crystal & system & functional & result \\
\hline
the intermediate in the aqueous cleavage of the Ga-N bond of GaF2(H2O)-NHGa(OH)2(H2O) (a cluster model of GaN) by HF with H3O⁺ & 3 further explicit waters, etchant at 1 mol/L, its parts already together, a path on which the metal first binds the new group; at this point: with the bond whole and a new group other than water on the metal & B3LYP-D4/C-PCM & Ga–N distance to the leaving group 1.972 angstrom \\
the first transition state in the aqueous cleavage of the Ga-N bond of Ga(OH)F(H2O)-NHGa(OH)2(H2O) (a cluster model of GaN) by HF & 3 further explicit waters, etchant at 1 mol/L, a path on which the metal first binds the new group; at this point: Ga-F forms & B3LYP-D4/C-PCM & Ga–N distance to the leaving group 1.950 angstrom; abs(ν_imag) 60 cm⁻¹; Ga···F distance for the bond being formed 2.812 angstrom; angle of the bond being formed to the leaving-group bond 79 deg \\